Computed values

According to HSE12s, NbTaTi10 in C2/m ((001) plane strained biaxially by +1.2%) has a theoretical energy gap of 0.00 eV.
At the MACE-MPA-0 (machine-learned potential) level, Pd3Cu7 in C2/m (+1.2% uniaxial strain along [001]) shows an E(ε) − E(0) of 0.845 meV atom⁻¹ and a stress along the uniaxial loading direction (positive for tension) of 1.673 GPa.